Simulation summary

Calculations on 3C-SiC:Zn (F-43m, [Zn] = 1.5×10²¹ cm⁻³, 3.12% of C sites) (periodic array of neutral dopants, at the undoped r2SCAN lattice, no spin-orbit coupling) with r²SCAN (remark: not checked against measurements; the valence band edge is ill-defined) yield a calculated band center of the lowest spin-majority impurity band in the band gap, measured from the valence band maximum of 0.95 eV, a calculated bottom of the lowest majority-spin impurity band in the gap, above the valence band edge of 0.80 eV, a calculated upper edge of the lowest impurity band for majority spin in the forbidden gap relative to the valence-band top of 1.43 eV, an occupation of the lowest in-gap majority-spin impurity band of 100 %, a share on Zn of the lowest majority-spin impurity band in the gap of 28 % and a share on Zn's neighbours of the lowest majority-spin impurity band in the gap of 29 %.
With LAK on r²SCAN+rVV10 geometries, we obtain for 2H-stacked WSe2 (P63/mmc) in which manganese substitutes for 4.17% of the tungsten atoms (impurity density 6.7×10²⁰ cm⁻³) (bulk layered crystal, periodic array of neutral dopants, at the undoped r2SCAN+rVV10 lattice, site symmetry mm2, no spin-orbit coupling) (remark: not checked against measurements; another form is close in energy, and other methods may prefer it; the valence band edge is ill-defined) a calculated band center of the lowest spin-majority impurity band in the band gap, measured from the valence band maximum of 0.20 eV, a calculated bottom of the lowest majority-spin impurity band in the gap, above the valence band edge of 0.13 eV, a calculated upper edge of the lowest impurity band for majority spin in the forbidden gap relative to the valence-band top of 0.23 eV, an occupation of the lowest in-gap majority-spin impurity band of 100 %, a share on Mn of the lowest majority-spin impurity band in the gap of 10 % and a share on Mn's neighbours of the lowest majority-spin impurity band in the gap of 14 %.